gaseous NbPhF4 (name: tetrafluoro(phenyl)niobium) was studied in G0W0@ωB97X-D3(BJ)//ωB97X-D3(BJ) (remark: not checked against measurements), where its ionization energy of occupied level 19, counted from the highest, degenerate levels grouped equals 17.7 eV, its ionization energy of occupied level 20, counted from the highest, degenerate levels grouped equals 20.0 eV, its ionization energy of occupied level 21, counted from the highest, degenerate levels grouped equals 24.0 eV, its ionization energy of occupied level 22, counted from the highest, degenerate levels grouped equals 26.8 eV, its ionization energy of occupied level 23, counted from the highest, degenerate levels grouped equals 35.4 eV and its ionization energy of occupied level 24, counted from the highest, degenerate levels grouped equals 36.4 eV. gaseous PtOBr (name: bromooxoplatinum) was studied in G0W0@ωB97X-D3(BJ)//ωB97X-D3(BJ) (remark: not checked against measurements; a ground state's spin is unsure; spin-contaminated), where its ionization energy of occupied level 19, counted from the highest, degenerate levels grouped equals 30.7 eV. Within G0W0@ωB97X-D3(BJ)//ωB97X-D3(BJ), gaseous Pd(hfac) (name: (hexafluoroacetylacetonato)palladium) (remark: not checked against measurements) is found to have an ionization energy of occupied level 19, counted from the highest, degenerate levels grouped of 16.0 eV, an ionization energy of occupied level 20, counted from the highest, degenerate levels grouped of 16.3 eV, an ionization energy of occupied level 21, counted from the highest, degenerate levels grouped of 16.9 eV, an ionization energy of occupied level 22, counted from the highest, degenerate levels grouped of 17.0 eV, an ionization energy of occupied level 23, counted from the highest, degenerate levels grouped of 17.2 eV and an ionization energy of occupied level 24, counted from the highest, degenerate levels grouped of 18.2 eV. Within G0W0@ωB97X-D3(BJ)//ωB97X-D3(BJ), gaseous IrCp(CO)(CNMe) (name: carbonyl(cyclopentadienyl)(methyl isocyanide)iridium) (remark: not checked against measurements) is found to have an ionization energy of occupied level 19, counted from the highest, degenerate levels grouped of 24.7 eV, an ionization energy of occupied level 20, counted from the highest, degenerate levels grouped of 27.1 eV, an ionization energy of occupied level 21, counted from the highest, degenerate levels grouped of 29.5 eV and an ionization energy of occupied level 22, counted from the highest, degenerate levels grouped of 33.1 eV. gaseous Nb(NtBu)(OH)2 (name: (tert-butylimido)dihydroxoniobium) was studied in G0W0@ωB97X-D3(BJ)//ωB97X-D3(BJ) (remark: not checked against measurements), where its ionization energy of occupied level 19, counted from the highest, degenerate levels grouped equals 29.9 eV. Within G0W0@ωB97X-D3(BJ)//ωB97X-D3(BJ), gaseous Co(EtCp)F (name: (ethylcyclopentadienyl)fluorocobalt) (remark: not checked against measurements) is found to have an ionization energy of occupied level 19, counted from the highest, degenerate levels grouped of 13.5 eV, an ionization energy of occupied level 20, counted from the highest, degenerate levels grouped of 13.5 eV, an ionization energy of occupied level 21, counted from the highest, degenerate levels grouped of 13.6 eV, an ionization energy of occupied level 22, counted from the highest, degenerate levels grouped of 13.8 eV, an ionization energy of occupied level 23, counted from the highest, degenerate levels grouped of 14.1 eV and an ionization energy of occupied level 24, counted from the highest, degenerate levels grouped of 14.2 eV. Within G0W0@ωB97X-D3(BJ)//ωB97X-D3(BJ), gaseous Pt(CO)2(py) (name: dicarbonyl(pyridine)platinum) (remark: not checked against measurements) is found to have an ionization energy of occupied level 19, counted from the highest, degenerate levels grouped of 18.5 eV, an ionization energy of occupied level 20, counted from the highest, degenerate levels grouped of 18.5 eV, an ionization energy of occupied level 21, counted from the highest, degenerate levels grouped of 21.3 eV, an ionization energy of occupied level 22, counted from the highest, degenerate levels grouped of 25.0 eV, an ionization energy of occupied level 23, counted from the highest, degenerate levels grouped of 26.0 eV and an ionization energy of occupied level 24, counted from the highest, degenerate levels grouped of 29.9 eV. gaseous HfCl4(thf) (name: tetrachloro(tetrahydrofuran)hafnium) was studied in G0W0@ωB97X-D3(BJ)//ωB97X-D3(BJ) (remark: not checked against measurements), where its ionization energy of occupied level 19, counted from the highest, degenerate levels grouped equals 20.9 eV, its ionization energy of occupied level 20, counted from the highest, degenerate levels grouped equals 24.0 eV, its ionization energy of occupied level 21, counted from the highest, degenerate levels grouped equals 24.3 eV, its ionization energy of occupied level 22, counted from the highest, degenerate levels grouped equals 24.5 eV, its ionization energy of occupied level 23, counted from the highest, degenerate levels grouped equals 24.8 eV and its ionization energy of occupied level 24, counted from the highest, degenerate levels grouped equals 26.2 eV.